TASK predicts that an O vacancy near the interface of SiO2 on the ±c polar faces of 4H-SiC (0.9 Å into the amorphous SiO2 from interface 1, the Si face (0001) of 4H-SiC against SiO2) (remark: one site in one model; one charge is only metastable; the same calculation in HSE06 missed its lab check) has an E(+2/0) − EV in terms of the 4H-SiC valence band edge of -0.18 eV and an E(+1/0) − EV in terms of the 4H-SiC valence band edge of -0.55 eV.